Calculated properties

- ordered W$_{0.75}$Mo$_{0.25}$S$_{0.5}$Se$_{1.5}$ [Pm]: DFT-LDA computed E$_g$ (direct) 0.997 eV
- SnGeN2 [Ima2], +1% biaxial strain in the (001) plane, other dimensions held: PBE0@PBE computed E$_g$ (direct) 2.879 eV
- ordered Ga$_{0.25}$Al$_{0.75}$As$_{0.75}$Sb$_{0.25}$ [Cm], +4.5% shear strain between [001] and [010]: HSE06@PBE computed E$_g$ (direct) 1.638 eV
- Ba$_2$SnTiO$_6$ [Amm2]: PBEsol0 computed E$_g$ (direct) 4.456 eV
- TiSiC$_2$ [P3m1]: HSE06 hybrid DFT computed E$_g$ (direct) 1.556 eV
- YAlO$_3$ [I4/mcm]: TPSS computed E$_g$ (direct) 3.729 eV
- Ga2GeSiO7 [Cm]: r2SCAN meta-GGA computed E$_g$ (direct) 3.154 eV
- ordered Sn$_{0.5}$Si$_{2.5}$N$_4$ [Pm], on the lattice of GeSi5N8: r2SCAN meta-GGA computed E$_g$ (direct) 3.909 eV
- ordered Mg$_{0.5}$Cd$_{0.5}$Te [R3m], on the lattice of MgZnTe2: HSE06@PBE computed E$_g$ (direct) 2.459 eV
- Nb2O5 [Pbam], -0.5% uniaxial strain along [010]: DFT (PBEsol) computed E$_g$ (direct) 2.550 eV; vs measured: unstrained Nb2O5 (orthorhombic, Pbam): band gap 3.5 eV
- SrGe$_6$N$_8$ [Imm2]: HSE06@PBE computed E$_g$ (direct) 4.574 eV
- Pb$_2$Hg$_3$Te$_5$ [I$\bar{4}$m2]: optB86b-vdW computed E$_g$ (direct) 0.495 eV
- AlInGa2O6 [P-3m1], +1% biaxial strain in the (0001) plane, other dimensions held: HSE06 hybrid DFT computed E$_g$ (direct) 3.776 eV
- ordered Hf$_{0.5}$Zr$_{0.5}$O$_2$ [Pc]: GLLB-SC computed E$_g$ (direct) 6.816 eV
- ordered Sn$_{0.25}$Ge$_{0.25}$Si$_{0.5}$O$_2$ [C2], -0.8% uniaxial strain along [100]: HSE06@PBE computed E$_g$ (direct) 5.343 eV
- LiBiS$_2$ [R$\bar{3}$m]: HSE06@PBE computed E$_g$ (direct) 1.994 eV
- LiMgAs [F$\bar{4}$3m], +1.5% uniaxial strain along [001], other dimensions held: HSE06@PBE computed E$_g$ (direct) 2.244 eV
- ordered Ge$_{0.2}$Si$_{0.8}$C [R3m]: DFT-LDA computed E$_g$ (direct) 2.648 eV
- ordered In$_{0.6}$Al$_{0.4}$As [R3m]: HSE03 computed E$_g$ (direct) 0.740 eV
- HfTiO4 [I-4m2], +2% biaxial strain in the (001) plane, other dimensions held: WC computed E$_g$ (direct) 2.388 eV
- SiCO4 [P21], +1.6% biaxial strain in the (010) plane: r2SCAN+D4 computed E$_g$ (direct) 7.211 eV
- Zn4S3Se [P3m1], +1% biaxial strain in the (0001) plane: GLLB-SC computed E$_g$ (direct) 2.555 eV
- ordered Sc$_{0.25}$Ga$_{0.25}$Al$_{0.5}$N [P3m1], -1% biaxial strain in the (0001) plane: DFT (PBEsol) computed E$_g$ (direct) 3.037 eV
- In2Sn2O7 [C2/m], at 6 GPa: HSE06@PBE computed E$_g$ (direct) 3.041 eV